1. ordered Sn0.5Ge0.5Se0.5Te0.5, two-dimensional structure, ε = +1.6% along the shortest lattice translation, zero transverse strain: rSCAN calculated band-gap energy 0.83 eV
2. disilicon dinitride oxide (space group #36), (001) biaxial strain, ε = -3%: HSE06@PBE calculated E_g^dir 7.021 eV